Task: estimate the r2SCAN meta-GGA result for Rb₂HgBi intermetallic in Cmcm, No. 63.
Answer: density ρ 5.716 g/cm^3, average nearest-neighbor distance 3.483 Å, unit cell dimension a 11.14 Å, b-axis length 9.108 Å, lattice constant c 6.651 Å and average distance from the Hg site to its 2 nearest neighbors 3.135 Å

Q: What does DFT (PBEsol) give for ZnSiN2 in R3m (remark: doubtful)?
A: The ε∞ (isotropic average) is 5.977, the average κL at 300 K is 56.37 W/mK, the 300 K lattice thermal conductivity (LTC) transverse to the c axis is 62.88 W/mK, the lattice contribution to the c-axis thermal conductivity at 300 K is 43.34 W/mK, the mean κ_lat of the monoisotopic crystal at T = 300 K is 64.74 W/mK and the n_avg (long-wavelength limit, mean over directions) is 2.445.
Measurements on ZnSiN2 (Pna21) find a refractive index of 2.18 (film, at 676.4 nm, in the basal plane, TM guided mode, assumed to be n_y).

Task: estimate the BLYP result for GaB₂NSb₂ in P3m1, No. 156.
Answer: formation energy 0.2 eV per atom

Q: What does HSE06 hybrid DFT give for Ge₂Se₃S in Fmm2, No. 42?
A: The formation energy is 0.0 eV per atom.

Task: estimate the PET-OMat-S (machine-learned potential) result for RbCs₃N₆I₂ in P4, No. 75.
Answer: volume 31 Å³/atom

Task: estimate the DFT (PBEsol) result for CdZn2STeSe in C2 (remark: doubtful).
Answer: ε∞ (isotropic average) 7.838 and n_avg (long-wavelength limit, mean over directions) 2.800

Task: estimate the PBEsol+DMFT result for CrBa₂SbO₆ in Fm3̄m, No. 225.
Answer: largest local d moment surviving at long times in the paramagnet 2.946 μ_B and max. instantaneous d moment 3.077 μ_B

Task: estimate the r²SCAN+D3(BJ) result for Td-WSe₂ in Pmn2₁, No. 31.
Answer: density ρ 8.942 g/cm^3, average nearest-neighbor distance 2.540 Å, unit cell dimension a 3.302 Å, b-axis length 5.906 Å, lattice constant c 13.02 Å and min. NN distance for W 2.509 Å
Measurements on WSe2 (P63/mmc) find a density of 9.2 g/cm³.